First-principles data

a Cr1 Fe2 Rh3(010) slab (Cmmm, no. 65) (16.8 Å thick layer) was studied in GGA-PBEsol (remark: doubtful), where its magnetic moment equals 0.7 μB/atom.